HSEsol+SOC run on rhombohedral AsSn in R3m, #160, sheet, 1 monolayer finished: E_vac − E_CBM = 4.0 eV
DFT-LDA run on monoclinic AlKS2 in C2/c, #15, (0 0 1)-oriented surface, t_film = 5.1 Å (remark: doubtful: the cells may differ in a second way, such as a distortion that only some of them made, so their differences needn't come from the stated change) finished: E_vac − E_CBM = 2.2 eV
HSE06+D3 run on In2GaTeSe2 in Cm, sheet, 2 layers (remark: doubtful) finished: E_vac − E_CBM = 3.8 eV
r2SCAN meta-GGA run on trigonal Al2InP2Sb in P3m1, #156, (11-20)-oriented surface, t_film = 6.1 Å finished: E_vac − E_CBM = 4.8 eV
mBEEF run on monoclinic Br3CsPd in C2/m, #12, (0 1 0)-oriented surface, t_film = 21.4 Å finished: E_vac − E_CBM = 4.8 eV
DFT-LDA run on rhombohedral CaClSTl in R3m, #160, sheet, 1 monolayer (remark: doubtful) finished: E_vac − E_CBM = 4.4 eV
GGA-PBEsol run on monoclinic Cd3S5Zn2 in C2, #5, (1 0 0)-oriented surface, t_film = 13.4 Å finished: E_vac − E_CBM = 4.9 eV
HISS+SOC run on Hg2Zn3S5 in Imm2, (100) surface, 7.8 Å film finished: E_vac − E_CBM = 3.9 eV
vdW-DF run on rock-salt SSr, (1 1 0)-oriented surface, t_film = 6.3 Å finished: E_vac − E_CBM = 2.1 eV
r2SCAN meta-GGA run on Sc2InN3 in Pmmn, (001) surface, 9.6 Å film finished: E_vac − E_CBM = 4.5 eV
DFT-LDA run on ScNbO4 in C2/m, (110) surface, 11.1 Å film finished: E_vac − E_CBM = 3.9 eV
GGA-PBEsol run on tetragonal Na2NbO4Tl in I-42m, #121, (1 0 0)-oriented surface, t_film = 14.7 Å finished: E_vac − E_CBM = 3.5 eV
r2SCAN meta-GGA run on monoclinic Sb2Zn in P2_1/c, #14, (0 0 1)-oriented surface, t_film = 12.9 Å (remark: doubtful: this method may have relaxed the cell to another structure than the given one) finished: E_vac − E_CBM = 4.4 eV
GGA-PBEsol run on hexagonal Ag3Te in P6_3/mmc, #194, (0001)-oriented surface, t_film = 4.7 Å finished: E_vac − E_CBM = 4.0 eV
GGA-PBEsol run on SSeSn, neutral tin-site vacancy (V(Sn)) (next to 4 S and 2 Se) in a sheet, cell size N_atoms = 24 finished: E_vac − E_CBM = 5.3 eV
vdW-DF2 run on tetragonal Ga2O6Sr3 in I4/mmm, #139, (1 0 1)-oriented surface, t_film = 3.8 Å finished: E_vac − E_CBM = 3.4 eV
HSE06 hybrid DFT run on SrTe2 in I4/mcm, (100) surface, 6.9 Å film finished: E_vac − E_CBM = 3.6 eV
HISS+SOC run on monoclinic RhSnTe in P2_1/c, #14, (0 1 0)-oriented surface, t_film = 9.9 Å (remark: doubtful: the k-points may have missed a band edge, or a crossing of bands) finished: E_vac − E_CBM = 4.9 eV
r2SCAN meta-GGA run on monoclinic AsGa4NP2 in Cm, #8, (0 1 0)-oriented surface, t_film = 3.7 Å finished: E_vac − E_CBM = 3.3 eV
HSE06 hybrid DFT run on Cd2SnS2Se in P3m1, (11-20) surface, 4.0 Å film finished: E_vac − E_CBM = 3.1 eV
r2SCAN+D3(BJ)-ATM run on monoclinic Cu2HfSe3 in P2_1/m, #11, sheet, 2 layers thick finished: E_vac − E_CBM = 4.3 eV
GGA-PBEsol run on trigonal AlInPSb in P3m1, #156, (11-20)-oriented surface, t_film = 10.6 Å finished: E_vac − E_CBM = 4.0 eV
r2SCAN meta-GGA run on trigonal Mg2PbS3 in P-3m1, #164, (11-20)-oriented surface, t_film = 9.5 Å finished: E_vac − E_CBM = 3.5 eV
optB88-vdW run on monoclinic S3SeW2 in Cm, #8, sheet, 1 monolayer (remark: doubtful) finished: E_vac − E_CBM = 4.2 eV
GGA-PBEsol run on Pb4SSe3 in C2/m, (010) surface, 4.3 Å film finished: E_vac − E_CBM = 3.2 eV
GGA-PBEsol run on trigonal C4HfSi2W in P3m1, #156, (11-20)-oriented surface, t_film = 8.0 Å finished: E_vac − E_CBM = 4.0 eV
GGA-PBEsol run on anatase O2Ti, (1 1 0)-oriented surface, t_film = 4.0 Å finished: E_vac − E_CBM = 4.1 eV [measured: O2Ti (anatase, I41/amd): electron affinity = 3.9 eV]
GAM run on beta-B2O3, (0 1 0)-oriented surface, t_film = 6.9 Å finished: E_vac − E_CBM = 1.0 eV
GGA-PBEsol run on Tl3OAt in P63/mmc, (10-10) surface, 12.4 Å film finished: E_vac − E_CBM = 3.6 eV
r2SCAN+SOC run on α-OsP4, (0 1 0)-oriented surface, t_film = 14.0 Å finished: E_vac − E_CBM = 5.0 eV
HSE06 hybrid DFT run on B2Ba2CdO6, (100) film, roughly 8 Å in thickness, outermost Ba sites occupied by Ca finished: E_vac − E_CBM = 2.3 eV
MS2 run on YScN2 in I41/amd, (001) surface, 11.6 Å film finished: E_vac − E_CBM = 2.9 eV